Simulation summary

| Compound | Symmetry | Case | Method | Result |
|---|---|---|---|---|
| YOsIr | Amm2 | (1 1 0) surface | r2SCAN | E_surf 2.26 J/m^2 |
| Rh4Zn2SnGe | P4/mmm | - | r²SCAN+rVV10 | ΔEf -0.54 eV per atom |
| Pd2Cd2Al | I4/mmm | - | r2SCAN | crystal density 9.27 g/cm3; formation energy with respect to competing phases 5 meV/atom; atomization energy per atom 3.37 eV per atom; Fermi-level density of states 0.33 per eV per atom |
| La2NS | R-3m | - | r2SCAN | elastic shear modulus 52 GPa; Young's modulus (Y) 133 GPa |
| CoGaAl | Pnma | - | r2SCAN | ΔEf -0.26 eV per atom |
| Pt8CuAg13Au2 | Cm | - | r2SCAN | total magnetic moment per atom 0.00 μ_B/atom |
| RbCuThSeS2 | Cmcm | - | HSE06 | computed band gap 2.79 eV |
| Rb4Sr2ZrNbO7N | Pc | - | r²SCAN+rVV10 | ΔEf -2.46 eV per atom |